Simulation summary

formula; space group; system; theory; remark; ΔEf [eV]
Na16Ba6N; Im-3m; neutral interstitial H, 46-atom cell, chemical potentials of the pure elements; PET-OMat-S (machine-learned potential); -; -0.7
MgCr5S8; I-4m2; neutral interstitial Mg, 28-atom cell, chemical potentials of the pure elements; LDA; doubtful: it includes the strain energy of another functional's geometry; -0.5
zirconium(II) iodide; -; neutral I-site vacancy (site 2 of 2) in a sheet, iodine-rich, 36 atoms/cell; PET-OMat-S (machine-learned potential); -; 2.8
ordered Sn0.3125Ge0.125Si0.5625; P1; neutral Si-site vacancy (site 6 of 9), 32-atom cell, chemical potentials of the pure elements; HSE06; doubtful: it includes the strain energy of another functional's geometry; 2.2
ScZr4; C2/m; neutral interstitial H, scandium-rich, 30 atoms/cell; r2SCAN+SOC; doubtful: it includes the strain energy of another functional's geometry; -0.8
NbMn4In; F-43m; neutral In-site vacancy, 24-atom cell, chemical potentials of the pure elements; WC; doubtful: it includes the strain energy of another functional's geometry; 4.1
Li2TeI6; -; neutral Li-on-Te antisite in a sheet, 63-atom cell, chemical potentials of the pure elements; MACE-MPA-0 (machine-learned potential); -; 0.0
CuZnBi; F-43m; neutral Zn-on-Bi antisite, 24-atom cell, from the pure elements; PBEsol; -; 0.2
Na2LaTlI6; R3; neutral I-site vacancy (site 2 of 2), 30-atom cell, chemical potentials of the pure elements; MS0; doubtful: it includes the strain energy of another functional's geometry; 3.2
Ga5Al3Se4S4; P3m1; neutral Ga-on-S antisite (site 2 of 4), 48-atom cell, chemical potentials of the pure elements; LDA; doubtful: it includes the strain energy of another functional's geometry; 3.2
ordered Sn0.2Si0.8; Cm; neutral interstitial Si, tin-rich, 30 atoms/cell; PBEsol; -; 2.3
HgZn7S4Te4; P3m1; neutral Zn vacancy (site 4 of 7), 48-atom cell, from the pure elements; HSE06; doubtful: it includes the strain energy of another functional's geometry; 2.3
ScTiCu4Al2; Fddd; neutral Cu vacancy, 32-atom cell, from the pure elements; PBEsol; -; 0.9
Ba2IrAgC; P4/mmm; neutral Ir-site vacancy, 30-atom cell, chemical potentials of the pure elements; SevenNet-l3i5 (machine-learned potential); doubtful; 1.2
johachidolite (CaAlB3O7); -; neutral Al-site vacancy, 48-atom cell, chemical potentials of the pure elements; r²SCAN; -; 12.5
VMo3Ge5Si3; Pm; neutral Si-site vacancy (next to 3 Ge, 4 Mo, 2 Si and 1 V), 24-atom cell, chemical potentials of the pure elements; SevenNet-l3i5 (machine-learned potential); -; 1.9